{"compound": "Li3PS4", "space_group": "#121", "method": "TM", "volume [Å^3/atom]": 18.9}
{"compound": "AlNbO4", "space_group": "#13", "system": "+2% (100) biaxial strain", "method": "LDA", "volume [Å^3/atom]": 10.1}
{"compound": "TaRuAs", "space_group": "F-43m", "method": "PET-OMat-S (machine-learned potential)", "volume [Å^3/atom]": 17.8}
{"compound": "Lu2Zn2Al4SiGe", "space_group": "#38", "method": "rev-vdW-DF2", "remark": "doubtful: the cell isn't fully relaxed", "volume [Å^3/atom]": 18.0}
{"compound": "LiCaZn4Ga2Al2", "space_group": "#21", "method": "r²SCAN+D3(BJ)", "volume [Å^3/atom]": 17.8}
{"compound": "La2ZnCd", "space_group": "Pmm2", "method": "HSE06", "volume [Å^3/atom]": 29.0}
{"compound": "In4PSb3", "space_group": "R3m", "method": "PBEsol", "volume [Å^3/atom]": 32.2}
{"compound": "Au3BiTe4", "space_group": "C2/m", "method": "HISS", "volume [Å^3/atom]": 27.7}
{"compound": "TiNb2MoN4", "space_group": "Pmm2", "method": "mBEEF", "volume [Å^3/atom]": 10.0}
{"compound": "VNiIrPt", "space_group": "Pmmm", "method": "r2SCAN", "remark": "doubtful", "volume [Å^3/atom]": 13.3}
{"compound": "MnFeIr6Al4", "space_group": "#12", "method": "HISS", "volume [Å^3/atom]": 13.4}
{"compound": "YHBrI", "space_group": "#186", "system": "pressurized to 2 GPa", "method": "HSE06+D3", "volume [Å^3/atom]": 22.8}